DFT (PBEsol) run on Co3PdNi3 (space group R3), Zn substituting for Pd, 1 in 4 finished: density of states within about 0.4 eV of the Fermi level = 1.119 states/eV per atom, spin polarisation near the Fermi level = -61.00 %, net spin moment of the cell = 27.79 μB, largest spin moment on one atom = 1.750 μB
vdW-DF-cx run on Ta2NbWSe8 (space group Pmm2), bismuth incorporated on the selenium sublattice (BiSe) (next to 1 Ta and 2 W), substituted fraction x = 1/16 finished: density of states within about 0.4 eV of the Fermi level = 0.594 states/eV per atom
DFT (PBEsol) run on Hf3Ta2NbC6 (space group P3m1), Ti substituting for Hf (site 2 of 3), 1 in 9 finished: density of states within about 0.4 eV of the Fermi level = 0.258 states/eV per atom
DFT (PBEsol) run on Ti2W2C3 (space group R3m), neutral carbon monovacancy (VC) (next to 6 W), supercell size: 28 atoms (remark: doubtful: the average over energy may be far from the value at the Fermi level itself, and can even change the other way) finished: density of states within about 0.4 eV of the Fermi level = 0.392 states/eV per atom
optB86b-vdW run on MnFe3Si8 (space group P4/mmm), arsenic incorporated on the silicon sublattice (AsSi) (site 1 of 4), 12.5% As doping finished: density of states within about 0.4 eV of the Fermi level = 0.441 states/eV per atom, spin polarisation near the Fermi level = 11.20 %, net spin moment of the cell = 0.425 μB, largest spin moment on one atom = 0.363 μB
DFT (PBEsol) run on Zr3TiFe4H4 (space group Fmm2) finished: density of states within about 0.4 eV of the Fermi level = 0.588 states/eV per atom, spin polarisation near the Fermi level = 14.33 %, shear modulus (Hill average) = 63.17 GPa, Young's modulus (Hill average) = 167.3 GPa, highest zone-centre vibration of the computed cell = 1423 cm⁻¹, largest spin moment on one atom = 1.024 μB
vdW-DF-cx run on V3Te2 (space group I4/mmm), selenium incorporated on the tellurium sublattice (Se_Te), substituted fraction x = 1/10 finished: density of states within about 0.4 eV of the Fermi level = 0.735 states/eV per atom
hybrid DFT (HSE06) run on NbPd9Ag2 (space group P4/mmm) finished: density of states within about 0.4 eV of the Fermi level = 0.511 states/eV per atom
DFT (r2SCAN) run on Mn2Ni5Si (space group Pbam) finished: density of states within about 0.4 eV of the Fermi level = 0.419 states/eV per atom, spin polarisation near the Fermi level = -4.19 %, largest spin moment on one atom = 3.693 μB
HISS run on TaTi3C4 (space group Pm-3m), neutral carbon self-interstitial (C_i), supercell size: 32 atoms finished: density of states within about 0.4 eV of the Fermi level = 0.179 states/eV per atom
DFT (PBEsol) run on Co2PdAl3 (space group P4/mmm), neutral palladium monovacancy (VPd), supercell size: 24 atoms finished: density of states within about 0.4 eV of the Fermi level = 0.446 states/eV per atom
DFT (PBEsol) run on Sc4As3Se (space group Pm-3m), neutral selenium self-interstitial (Se_i), supercell size: 32 atoms finished: density of states within about 0.4 eV of the Fermi level = 0.246 states/eV per atom
r2SCAN+SOC run on Heusler HfNi2Sn, scandium incorporated on the hafnium sublattice (ScHf), substituted fraction x = 1/8 finished: density of states within about 0.4 eV of the Fermi level = 0.512 states/eV per atom
DFT (r2SCAN) run on Ti2ZnSb3 (space group P-4m2) finished: density of states within about 0.4 eV of the Fermi level = 0.620 states/eV per atom
DFT (LDA) run on Hf2TaS5Te (space group P3m1) finished: density of states within about 0.4 eV of the Fermi level = 0.349 states/eV per atom
BEEF-vdW run on Sc4Pt2AgCu (space group R-3m), neutral Pt vacancy, 32-atom cell finished: density of states within about 0.4 eV of the Fermi level = 0.793 states/eV per atom
r2SCAN+SOC run on TiTa2W5 (space group I4/mmm), neutral Ti vacancy, 32-atom cell finished: density of states within about 0.4 eV of the Fermi level = 0.745 states/eV per atom
DFT (PBEsol) run on La2Ir3CoSi4 (space group P-4m2) finished: density of states within about 0.4 eV of the Fermi level = 0.515 states/eV per atom
BEEF-vdW run on Y2Ru2BSi2 (space group C2/m) finished: density of states within about 0.4 eV of the Fermi level = 0.440 states/eV per atom
DFT (r2SCAN) run on Hf3PTe3 (space group P2_1/m), neutral hafnium monovacancy (VHf) (12-fold site), supercell size: 28 atoms finished: density of states within about 0.4 eV of the Fermi level = 0.372 states/eV per atom
rVV10 run on HfTaSSe3 (space group P3m1) finished: density of states within about 0.4 eV of the Fermi level = 0.389 states/eV per atom
DFT (r2SCAN) run on tetra-auricupride (AuCu), silicon incorporated on the gold sublattice (SiAu), substituted fraction x = 1/16 finished: density of states within about 0.4 eV of the Fermi level = 0.286 states/eV per atom
r2SCAN+rVV10 run on Cr23C6 (space group Fm-3m), Sc substituting for Cr (12-fold site), 1 in 23 finished: density of states within about 0.4 eV of the Fermi level = 0.795 states/eV per atom
hybrid DFT (HSE06) run on Hf3NiSi3 (space group C2/m), zinc incorporated on the nickel sublattice (ZnNi), substituted fraction x = 1/6 (remark: doubtful: the average over energy may be far from the value at the Fermi level itself, and can even change the other way) finished: density of states within about 0.4 eV of the Fermi level = 0.316 states/eV per atom
DFT (r2SCAN) run on LaGa3 (space group P63/mmc), Pb substituting for Ga, 1 in 18 finished: density of states within about 0.4 eV of the Fermi level = 0.284 states/eV per atom
DFT (r2SCAN) run on AlB2 (space group P6/mmm), P substituting for B, 1 in 48 finished: density of states within about 0.4 eV of the Fermi level = 0.130 states/eV per atom
HSE12s run on antiperovskite Sc3InN (space group Pm-3m), palladium incorporated on the indium sublattice (PdIn), 25% Pd doping finished: density of states within about 0.4 eV of the Fermi level = 0.314 states/eV per atom
DFT (r2SCAN) run on NbCo4Al5 (space group P4/mmm) finished: density of states within about 0.4 eV of the Fermi level = 0.479 states/eV per atom
DFT (PBEsol) run on Ta2CuAl5 (space group P4/mmm), neutral Cu-on-Ta antisite (next to 8 Al and 4 Cu), 32-atom cell finished: density of states within about 0.4 eV of the Fermi level = 0.410 states/eV per atom
DFT (PBEsol) run on Ga5Al3N6P2 (space group Cm), carbon incorporated on the phosphorus sublattice (CP) (next to 3 Al and 1 Ga), substituted fraction x = 1/4 finished: density of states within about 0.4 eV of the Fermi level = 0.059 states/eV per atom
rVV10 run on Ba2SrMg (space group P4mm), neutral barium monovacancy (VBa) (12-fold site), supercell size: 32 atoms finished: density of states within about 0.4 eV of the Fermi level = 1.377 states/eV per atom
DFT (r2SCAN) run on La6BiSe5 (space group C2/m), chlorine incorporated on the selenium sublattice (ClSe) (site 1 of 3), substituted fraction x = 1/15 finished: density of states within about 0.4 eV of the Fermi level = 0.579 states/eV per atom